According to PBE, a neutral Se_Hg center in CdHgSSe in Pmm2 (32-atom supercell) has a mean outward shift of the defect site's first shell of neighbours of -0.031 Å and a largest shift of a host atom of 0.578 Å.
At the MACE-MPA-0 (machine-learned potential) level, a neutral Sb_Ge center in GeSb2Te4 (GST124) in R3m (28-atom simulation cell, with respect to the elemental phases) (remark: doubtful: it includes the strain energy of another functional's geometry) shows a defect formation energy of 0.06 eV.
At the PBEsol level, the (110) surface of Pb2SSe in P4/mmm (6.0 Å film) shows a surface energy of 0.18 J/m².
At the r2SCAN+D3(BJ) level, a nanosheet of Mo2SSe2Te in P21/m (1-layer slab) shows a theoretical band gap of 1.46 eV.
According to PW91, the (010) facet of BiSI (bismuth sulfoiodide) in Pnma (6.2-Å-thick slab) has an ionization potential of 5.64 eV. Experimentally, BiSI (Pnma) has an ionisation energy of 6.1 eV (approximate; BiOI contamination observed on sample surface).
At the r2SCAN level, the (10-10) facet of ThNiIn in P-62m (6.3-Å-thick slab) shows a work function of 2.99 eV.
According to r2SCAN, a neutral Se-on-Te antisite (site 1 of 2) in a sheet of Al8Te4SeS3 (32-atom cell) (remark: doubtful) has an ionization potential of 5.48 eV.
According to PBE, the (100) facet of CuNiAl in I4mm (7.4-Å-thick slab) has a theoretical band gap of 0.00 eV.
According to r2SCAN+rVV10, a (111) film of LaBi3 (about 9 Å thick, with Pb for the outermost Bi) has a work function of 3.61 eV.
At the PBEsol level, In2GaAl3P3As3 in Cm shows a theoretical band gap of 1.25 eV.
At the r2SCAN level, Ni2BiAsP2 in P21 (remark: doubtful: it includes the strain energy of another functional's geometry) shows an energy of formation of -0.15 eV per atom.
According to Stillinger-Weber (force field), HgZnSSe in R3m has a volume of 24.0 Å³ per atom.